Computed values

DFT (r2SCAN) predicts that MoCo4Pt (F-43m) ((001) plane strained biaxially by +1%) (remark: doubtful) has an atomic volume of 12 Å^3/atom.
DFT (PBEsol) gives Y2Ga4AlBN8 (Amm2) an atomic volume of 11 Å^3/atom.